Relaxed structures from a DFT study of Be on Al's site at the Sb core of the 30° Shockley partial in AlSb (F-43m)

They can include metastable forms and reference structures, such as a clean host or a free molecule. Learned potentials proposed many of the starting structures, and made any amorphous part.

The defect in the dipole's cell (Al287BeSb288, charge +1), relaxed in r2SCAN:
576
Lattice="23.3494 -21.4254 1.0394 22.1577 21.4254 -0.9375 0 0 17.4789" pbc="T T T"
Sb 13.611 10.247 -0.401
Al 16.152 11.127 -0.266
Al 31.296 11.152 -0.332
Sb 18.726 6.681 -0.214
Sb 26.309 6.669 -0.18
Al 21.256 7.561 -0.179
Al 28.825 7.558 -0.238
Sb 21.23 10.238 -0.196
Sb 28.792 10.23 -0.245
Al 23.755 11.124 -0.192
Sb 16.184 13.811 -0.236
Sb 23.761 13.801 -0.153
Al 18.722 14.695 -0.163
Al 26.281 14.694 -0.192
Sb 23.868 3.105 -0.091
Al 18.792 4.006 -0.141
Al 26.384 3.996 -0.116
Sb 18.797 17.375 -0.066
Sb 26.332 17.368 -0.11
Al 16.552 0.447 0.043
Al 23.997 0.431 0.041
Al 21.337 18.28 -0.045
Sb 14.103 -0.503 0.121
Al 14.074 -3.192 0.287
Al 29.271 -3.121 0.255
Sb 31.912 -7.564 0.422
Sb 11.615 -4.188 0.362
Sb 34.465 -3.914 0.418
Al 11.68 -6.805 0.489
Al 34.444 -6.619 0.524
Sb 9.14 -7.624 0.63
Al 6.696 -3.17 0.71
Al 37.024 -3.072 0.91
Sb 6.707 -0.47 0.91
Al 4.266 0.48 1.036
Sb 44.903 -0.463 1.167
Al 42.403 0.447 1.239
Sb 4.617 3.138 1.315
Sb 37.197 -0.413 1.381
Al 7.191 3.999 1.384
Sb 7.243 6.682 1.493
Al 37.579 4.08 1.619
Sb 37.621 6.741 1.663
Al 9.793 7.544 1.7
Sb 12.439 3.066 1.822
Sb 35.074 3.251 1.816
Al 32.588 7.623 1.808
Sb 32.568 10.282 1.829
Al 12.344 11.167 1.76
Sb 10.43 -0.687 1.946
Sb 14.909 6.679 1.866
Sb 30.095 6.679 1.939
Sb 17.429 10.245 1.932
Al 27.533 11.118 1.947
Al 14.962 3.999 1.95
Al 30.161 4.003 2.008
Sb 22.523 6.671 2.014
Al 17.444 7.565 1.957
Al 25.045 7.556 2.005
Sb 25.013 10.23 1.991
Al 19.962 11.127 1.986
Sb 19.981 13.808 2.025
Sb 27.527 13.789 1.979
Al 22.51 14.697 2.04
Sb 32.743 -0.458 2.121
Sb 20.07 3.112 2.067
Sb 27.653 3.106 2.072
Al 22.593 3.996 2.082
Sb 22.576 17.376 2.134
Al 25.106 18.279 2.098
Sb 25.3 -0.46 2.221
Al 12.804 0.431 2.235
Al 20.227 0.441 2.242
Al 27.813 0.432 2.183
Sb 17.719 -0.452 2.288
Sb 20.403 -18.298 2.397
Al 22.924 -17.391 2.354
Sb 22.996 -14.715 2.445
Al 22.99 -6.69 2.45
Sb 22.925 -4.015 2.375
Al 17.853 -3.127 2.397
Al 25.449 -3.132 2.381
Al 17.974 -13.804 2.509
Al 25.526 -13.825 2.452
Sb 17.978 -11.134 2.536
Sb 25.549 -11.147 2.484
Al 28.083 -10.263 2.531
Al 20.495 -10.248 2.486
Sb 20.469 -7.574 2.466
Sb 28.074 -7.584 2.501
Al 15.413 -6.702 2.549
Sb 15.349 -4.031 2.482
Sb 30.565 -4.015 2.482
Al 33.092 -3.082 2.535
Al 30.607 -6.692 2.583
Al 10.421 -3.301 2.565
Al 35.055 0.713 2.631
Sb 33.167 -11.183 2.689
Al 12.932 -10.271 2.671
Sb 12.91 -7.609 2.695
Sb 35.716 -7.559 2.74
Al 7.883 -6.747 2.827
Sb 7.895 -4.086 2.888
Al 38.264 -6.706 2.977
Al 8.176 0.44 2.975
Sb 38.327 -4.024 3.072
Al 40.888 -3.147 3.164
Sb 3.09 -0.462 3.23
Al 0.598 0.456 3.301
Sb 41.153 -0.476 3.405
Al 38.653 0.398 3.521
Sb 8.505 3.07 3.557
Sb 38.803 3.099 3.758
Al 11.08 3.904 3.939
Sb 11.075 6.611 3.915
Al 36.366 7.617 3.865
Al 33.872 4.178 4.01
Sb 33.83 6.816 4
Al 13.608 7.549 4.027
Sb 13.611 10.246 3.97
Al 31.311 11.144 4.034
Al 28.833 7.569 4.128
Sb 28.798 10.24 4.123
Al 16.15 11.133 4.105
Sb 16.174 13.819 4.137
Sb 16.251 3.11 4.176
Sb 31.427 3.103 4.181
Al 18.785 3.997 4.234
Sb 18.721 6.674 4.157
Sb 26.318 6.671 4.187
Al 21.251 7.559 4.192
Sb 21.23 10.237 4.173
Al 23.756 11.125 4.178
Sb 23.77 13.804 4.215
Al 18.714 14.696 4.211
Al 26.294 14.696 4.179
Al 31.523 0.407 4.331
Sb 23.872 3.107 4.275
Al 26.385 3.996 4.251
Sb 18.78 17.376 4.315
Sb 26.352 17.378 4.263
Al 21.318 18.278 4.329
Sb 21.53 -0.455 4.415
Sb 29.02 -0.464 4.413
Al 16.394 0.443 4.442
Al 24.035 0.435 4.396
Sb 24.171 -18.291 4.535
Al 26.711 -17.388 4.545
Al 21.651 -3.128 4.549
Al 19.146 -17.399 4.595
Sb 26.786 -14.711 4.641
Al 21.735 -13.822 4.636
Sb 24.259 -7.58 4.644
Sb 19.137 -4.018 4.579
Sb 26.729 -4.024 4.59
Al 29.257 -3.127 4.632
Sb 13.866 -0.474 4.554
Sb 19.216 -14.72 4.68
Al 29.328 -13.829 4.706
Sb 21.752 -11.144 4.669
Sb 29.362 -11.145 4.728
Al 16.718 -10.253 4.732
Al 24.278 -10.256 4.665
Sb 16.694 -7.584 4.718
Al 19.205 -6.691 4.653
Al 26.789 -6.7 4.672
Al 14.089 -3.145 4.668
Sb 14.21 -11.153 4.826
Al 31.903 -10.256 4.849
Sb 31.918 -7.56 4.791
Sb 34.485 -3.911 4.782
Al 11.628 -6.69 4.873
Al 34.452 -6.618 4.891
Sb 11.58 -3.998 4.873
Sb 9.13 -7.616 5.004
Al 6.725 -3.16 5.12
Sb 6.987 -0.475 5.229
Al 35.113 0.713 5.246
Al 37.067 -3.106 5.26
Al 4.46 0.45 5.37
Sb 44.827 -0.463 5.561
Al 42.327 0.448 5.646
Sb 37.431 -0.48 5.73
Sb 4.645 3.124 5.675
Al 7.205 3.997 5.736
Sb 7.252 6.681 5.85
Al 37.604 4.085 5.957
Sb 37.628 6.746 6.033
Sb 35.116 3.229 6.141
Al 9.799 7.545 6.063
Al 12.344 11.17 6.129
Sb 12.398 3.043 6.217
Sb 14.897 6.661 6.241
Al 32.581 7.631 6.211
Sb 32.566 10.287 6.214
Al 14.942 3.976 6.33
Al 30.15 4.008 6.346
Sb 30.088 6.683 6.309
Al 17.435 7.555 6.327
Sb 17.425 10.237 6.299
Al 27.532 11.111 6.319
Sb 20.078 3.113 6.435
Sb 27.644 3.106 6.442
Sb 22.527 6.671 6.382
Al 25.048 7.555 6.371
Sb 25.013 10.229 6.36
Al 19.96 11.122 6.355
Sb 19.984 13.802 6.391
Sb 27.519 13.781 6.357
Al 22.513 14.695 6.406
Sb 32.959 -0.398 6.477
Al 22.6 3.997 6.45
Sb 22.577 17.374 6.495
Al 25.104 18.284 6.463
Sb 17.753 -0.457 6.591
Sb 25.268 -0.464 6.611
Al 20.253 0.443 6.575
Al 27.77 0.432 6.584
Al 22.913 -17.39 6.727
Sb 20.388 -18.298 6.771
Sb 22.991 -14.713 6.815
Al 25.52 -13.817 6.823
Sb 20.466 -7.573 6.843
Al 22.987 -6.691 6.824
Sb 15.371 -4.038 6.838
Sb 22.917 -4.017 6.751
Sb 30.59 -3.992 6.846
Al 17.871 -3.13 6.757
Al 25.441 -3.135 6.755
Al 12.664 0.421 6.803
Al 17.979 -13.801 6.877
Sb 17.978 -11.131 6.912
Sb 25.551 -11.139 6.853
Al 28.086 -10.255 6.902
Al 20.495 -10.247 6.859
Sb 28.084 -7.574 6.87
Al 15.423 -6.711 6.905
Al 30.62 -6.676 6.95
Al 33.123 -3.048 6.891
Al 12.936 -10.287 7.013
Sb 12.921 -7.628 7.006
Sb 33.169 -11.183 7.057
Sb 35.712 -7.557 7.113
Al 7.875 -6.766 7.216
Al 10.382 -3.285 7.192
Sb 7.867 -4.106 7.306
Al 38.259 -6.703 7.359
Sb 38.311 -4.019 7.47
Al 40.87 -3.138 7.547
Sb 3.134 -0.455 7.526
Al 8.009 0.48 7.549
Al 0.636 0.457 7.618
Sb 10.373 -0.67 7.815
Sb 41.06 -0.459 7.827
Sb 8.466 3.11 7.95
Al 38.551 0.471 7.977
Sb 38.786 3.146 8.141
Al 36.362 7.624 8.236
Al 11.059 3.922 8.326
Sb 11.066 6.623 8.288
Sb 13.611 10.247 8.339
Al 33.87 4.058 8.355
Sb 33.854 6.728 8.36
Al 13.604 7.552 8.398
Al 31.297 11.145 8.41
Sb 16.273 3.111 8.544
Sb 31.393 3.132 8.54
Sb 18.727 6.683 8.526
Al 28.825 7.556 8.503
Sb 21.229 10.238 8.544
Sb 28.791 10.228 8.496
Al 16.153 11.127 8.474
Al 23.755 11.123 8.549
Sb 16.184 13.811 8.503
Al 31.606 0.469 8.62
Sb 23.869 3.105 8.649
Al 18.796 4.009 8.6
Al 26.384 3.996 8.623
Sb 26.309 6.669 8.56
Al 21.256 7.562 8.561
Sb 23.759 13.8 8.588
Al 18.723 14.695 8.577
Al 26.28 14.689 8.555
Sb 26.31 17.365 8.64
Sb 29.098 -0.453 8.747
Sb 18.8 17.375 8.674
Al 21.34 18.279 8.698
Sb 21.484 -0.454 8.798
Al 23.997 0.431 8.78
Al 16.566 0.452 8.787
Sb 24.179 -18.291 8.895
Al 26.719 -17.39 8.902
Al 21.637 -3.127 8.924
Sb 14.112 -0.492 8.877
Al 19.145 -17.393 8.973
Sb 26.789 -14.713 9.001
Al 21.735 -13.821 9.008
Sb 21.757 -11.144 9.039
Al 24.281 -10.255 9.036
Sb 24.266 -7.577 9.013
Al 19.191 -6.688 9.026
Al 26.796 -6.694 9.04
Sb 19.121 -4.013 8.961
Sb 26.74 -4.017 8.955
Al 14.136 -3.176 9.043
Al 29.271 -3.121 8.994
Sb 19.216 -14.716 9.052
Al 29.333 -13.838 9.071
Sb 29.363 -11.152 9.096
Al 16.706 -10.251 9.104
Sb 16.676 -7.579 9.096
Sb 14.188 -11.131 9.206
Al 31.902 -10.26 9.217
Sb 31.913 -7.564 9.161
Al 11.689 -6.862 9.246
Sb 34.465 -3.914 9.157
Al 34.445 -6.619 9.264
Sb 11.704 -4.233 9.265
Sb 9.137 -7.628 9.382
Al 6.66 -3.154 9.512
Al 37.025 -3.073 9.649
Sb 6.706 -0.459 9.667
Al 4.258 0.483 9.783
Sb 44.905 -0.463 9.907
Al 42.405 0.446 9.979
Sb 37.198 -0.413 10.12
Sb 4.614 3.141 10.056
Al 7.185 4.008 10.131
Sb 7.241 6.688 10.234
Al 37.58 4.08 10.358
Sb 37.622 6.74 10.403
Al 9.793 7.544 10.441
Al 32.588 7.625 10.548
Al 12.344 11.167 10.5
Sb 12.437 3.068 10.566
Sb 35.075 3.251 10.555
Sb 14.909 6.679 10.606
Sb 32.568 10.284 10.574
Sb 10.438 -0.69 10.744
Al 14.963 4 10.692
Al 30.161 4.004 10.748
Sb 30.095 6.68 10.681
Al 17.444 7.565 10.697
Al 25.046 7.557 10.745
Sb 17.429 10.245 10.672
Sb 25.014 10.231 10.731
Al 19.962 11.127 10.727
Al 27.533 11.119 10.689
Sb 27.528 13.789 10.724
Sb 20.072 3.113 10.808
Sb 27.654 3.106 10.812
Al 22.595 3.997 10.822
Sb 22.524 6.672 10.754
Sb 19.981 13.808 10.765
Al 22.51 14.697 10.783
Sb 32.743 -0.458 10.86
Al 27.813 0.433 10.923
Sb 22.576 17.376 10.88
Al 25.107 18.278 10.859
Sb 17.724 -0.452 11.033
Sb 25.301 -0.46 10.96
Al 12.816 0.439 11.001
Al 20.23 0.442 10.983
Sb 20.404 -18.299 11.136
Al 22.925 -17.391 11.094
Sb 22.926 -4.015 11.114
Al 17.857 -3.127 11.149
Al 25.45 -3.132 11.12
Sb 22.997 -14.715 11.184
Al 17.974 -13.804 11.249
Al 25.526 -13.825 11.192
Sb 25.55 -11.147 11.223
Al 20.495 -10.248 11.225
Sb 20.47 -7.574 11.206
Sb 28.074 -7.585 11.24
Al 22.991 -6.69 11.189
Sb 30.565 -4.015 11.221
Sb 17.978 -11.134 11.276
Al 28.083 -10.264 11.271
Al 15.41 -6.701 11.291
Al 30.607 -6.693 11.322
Sb 15.353 -4.027 11.256
Al 33.091 -3.082 11.273
Sb 33.166 -11.183 11.429
Al 12.932 -10.268 11.423
Al 10.434 -3.301 11.427
Al 35.055 0.713 11.37
Sb 12.908 -7.605 11.471
Sb 35.716 -7.559 11.48
Al 7.884 -6.748 11.587
Sb 7.898 -4.086 11.648
Al 38.264 -6.706 11.717
Al 8.169 0.446 11.746
Sb 38.327 -4.024 11.812
Al 40.888 -3.148 11.903
Sb 3.088 -0.462 11.977
Al 0.596 0.456 12.042
Sb 41.153 -0.477 12.143
Al 38.653 0.397 12.259
Sb 8.504 3.077 12.299
Sb 38.804 3.098 12.496
Al 36.367 7.614 12.606
Al 11.081 3.904 12.689
Al 33.872 4.178 12.749
Sb 11.074 6.61 12.655
Sb 33.83 6.815 12.74
Sb 13.611 10.245 12.71
Al 13.607 7.548 12.768
Al 16.149 11.132 12.846
Al 31.312 11.157 12.778
Sb 16.25 3.108 12.917
Sb 31.428 3.103 12.92
Sb 18.721 6.674 12.897
Sb 26.319 6.674 12.927
Al 21.251 7.559 12.932
Al 28.834 7.573 12.869
Sb 21.231 10.237 12.914
Sb 28.801 10.245 12.864
Al 23.758 11.126 12.92
Sb 16.173 13.818 12.877
Al 26.297 14.701 12.927
Sb 23.873 3.108 13.015
Al 18.783 3.997 12.974
Al 26.386 3.998 12.99
Sb 23.773 13.805 12.956
Al 18.713 14.695 12.951
Sb 26.375 17.379 13.014
Al 24.037 0.436 13.136
Al 31.523 0.407 13.07
Sb 18.777 17.375 13.056
Al 21.315 18.277 13.072
Sb 21.532 -0.455 13.156
Sb 29.021 -0.464 13.153
Al 16.391 0.44 13.185
Sb 24.17 -18.291 13.276
Al 19.147 -17.399 13.334
Al 26.71 -17.388 13.29
Sb 19.143 -4.018 13.325
Sb 26.73 -4.024 13.328
Al 21.655 -3.128 13.29
Sb 13.869 -0.479 13.308
Sb 19.217 -14.72 13.419
Sb 26.785 -14.711 13.381
Al 21.736 -13.822 13.375
Sb 21.753 -11.144 13.408
Al 24.278 -10.257 13.404
Sb 24.259 -7.58 13.383
Al 19.204 -6.692 13.393
Al 26.79 -6.7 13.411
Al 14.025 -3.161 13.425
Al 29.257 -3.127 13.372
Al 29.328 -13.829 13.451
Sb 29.362 -11.145 13.469
Al 16.719 -10.251 13.472
Sb 16.693 -7.583 13.46
Sb 31.918 -7.56 13.53
Sb 34.484 -3.911 13.521
Sb 14.213 -11.157 13.57
Al 31.902 -10.256 13.589
Al 11.617 -6.617 13.633
Al 34.452 -6.618 13.63
Sb 9.137 -7.605 13.759
Sb 11.508 -3.931 13.78
Al 6.762 -3.174 13.915
Al 37.066 -3.105 13.999
Sb 6.981 -0.481 13.984
Al 35.113 0.712 13.985
Al 4.462 0.45 14.115
Sb 44.824 -0.464 14.302
Al 42.325 0.449 14.385
Sb 4.646 3.124 14.417
Sb 37.431 -0.48 14.469
Al 7.209 3.99 14.487
Sb 7.253 6.676 14.593
Al 37.605 4.082 14.696
Sb 37.63 6.742 14.772
Al 9.799 7.544 14.804
Sb 35.116 3.229 14.881
Al 12.344 11.17 14.869
Sb 12.39 3.022 14.958
Sb 14.894 6.654 14.98
Sb 30.089 6.684 15.048
Al 32.581 7.633 14.951
Sb 17.424 10.234 15.038
Sb 32.566 10.289 14.954
Al 14.931 3.966 15.069
Al 30.15 4.008 15.085
Sb 22.529 6.674 15.122
Al 17.431 7.551 15.066
Al 25.051 7.561 15.111
Sb 25.02 10.236 15.1
Al 19.958 11.12 15.094
Al 27.539 11.128 15.059
Sb 19.982 13.801 15.13
Sb 27.54 13.799 15.098
Al 22.512 14.694 15.145
Sb 32.959 -0.398 15.216
Sb 20.079 3.114 15.174
Sb 27.645 3.106 15.182
Al 22.6 3.999 15.19
Sb 22.578 17.374 15.234
Al 25.107 18.279 15.202
Sb 17.754 -0.458 15.332
Al 20.253 0.443 15.315
Al 27.771 0.432 15.324
Sb 25.269 -0.463 15.351
Sb 20.387 -18.298 15.511
Al 22.912 -17.39 15.468
Sb 22.921 -4.017 15.491
Al 17.862 -3.132 15.495
Al 25.444 -3.134 15.495
Al 12.604 0.384 15.545
Sb 22.991 -14.713 15.555
Al 17.98 -13.801 15.616
Al 25.52 -13.817 15.564
Sb 25.55 -11.139 15.593
Al 28.086 -10.255 15.643
Al 20.496 -10.247 15.598
Sb 20.467 -7.574 15.583
Sb 28.084 -7.574 15.61
Al 15.413 -6.704 15.644
Al 22.988 -6.692 15.563
Sb 15.362 -4.033 15.577
Sb 30.59 -3.992 15.585
Al 33.123 -3.048 15.631
Sb 17.979 -11.131 15.651
Sb 12.912 -7.621 15.742
Al 30.62 -6.676 15.689
Sb 33.168 -11.183 15.796
Al 12.934 -10.277 15.75
Sb 35.711 -7.557 15.853
Al 7.886 -6.696 15.958
Sb 8.044 -4.048 16.045
Be 10.375 -3.272 15.954
Al 38.258 -6.703 16.099
Sb 38.308 -4.019 16.21
Al 40.867 -3.138 16.287
Sb 3.129 -0.457 16.265
Al 8.067 0.447 16.29
Al 0.634 0.457 16.357
Sb 10.364 -0.839 16.49
Sb 41.059 -0.459 16.567
Al 38.55 0.471 16.717
Sb 8.478 3.09 16.691
Sb 38.785 3.145 16.881
Sb 11.067 6.622 17.027
Al 36.363 7.622 16.972
Al 11.059 3.921 17.062
Al 33.87 4.057 17.094
Sb 33.854 6.727 17.098
Al 13.604 7.551 17.136
Sb 16.269 3.107 17.281
Sb 31.393 3.131 17.279
Al 31.607 0.468 17.359
Sb 21.484 -0.454 17.537
Sb 29.098 -0.453 17.487
Sb 24.179 -18.291 17.635
Al 26.72 -17.391 17.642
Al 19.145 -17.393 17.713
Sb 26.79 -14.714 17.741
Al 21.735 -13.821 17.748
Sb 19.123 -4.013 17.694
Sb 26.741 -4.016 17.695
Al 21.639 -3.127 17.662
Sb 19.216 -14.715 17.791
Al 29.334 -13.84 17.811
Sb 29.363 -11.153 17.836
Sb 21.757 -11.144 17.779
Al 16.706 -10.25 17.842
Al 24.281 -10.254 17.776
Sb 16.675 -7.579 17.831
Sb 24.266 -7.577 17.752
Al 19.19 -6.689 17.764
Al 26.796 -6.694 17.779
Sb 14.189 -11.135 17.937
Al 31.902 -10.26 17.957
